Calculated properties

HSE06 on r2SCAN geometries run on α-Ga2O3 (R-3c) doped with H on 2.08% of the O sites (1.3×10²¹ cm⁻³), periodically repeated neutral dopants, lattice constants fixed at the undoped r2SCAN values, no SOC (remark: this method missed its lab check) finished: optical effective mass along c (undoped host with as many electrons in rigid bands) = 0.439 m_e, optical effective mass perpendicular to c (undoped host with as many electrons in rigid bands) = 0.414 m_e
TASK on r2SCAN geometries run on tantalum-doped Zn2SnO4 (P4122) (Ta on 6.25% of Sn sites, 7.7 × 10²⁰ Ta atoms per cm³), periodically repeated neutral dopants, lattice constants fixed at the undoped r2SCAN values, no SOC (remark: the same calculation in HSE06 missed its lab check) finished: optical effective mass along c (undoped host with as many electrons in rigid bands) = 0.421 m_e, optical effective mass perpendicular to c (undoped host with as many electrons in rigid bands) = 0.414 m_e
HSE06 on r2SCAN geometries run on Zn2SnO4 (P4122) with W on 6.25% of the Zn sites (1.5×10²¹ cm⁻³), periodic array of neutral dopants, site beside 6 O, at the undoped r2SCAN lattice, site symmetry 2, no spin-orbit coupling (remark: this method missed its lab check) finished: optical effective mass along c (undoped host with as many electrons in rigid bands) = 0.449 m_e, optical effective mass perpendicular to c (undoped host with as many electrons in rigid bands) = 0.457 m_e
r2SCAN on r2SCAN+rVV10 geometries run on γ-InSe (R3m) with Zn on 2% of the In sites (3.4×10²⁰ cm⁻³), bulk layered crystal, periodic array of neutral dopants, site beside 3 Se and 1 In (in its layer's lower half, along z), at the undoped r2SCAN+rVV10 lattice, site symmetry 3m, no spin-orbit coupling (remark: the same calculation in HSE06 missed its lab check; another form is close in energy, and other methods may prefer it) finished: optical effective mass along c (undoped host with as many holes in rigid bands) = 0.212 m_e, optical effective mass perpendicular to c (undoped host with as many holes in rigid bands) = 1.41 m_e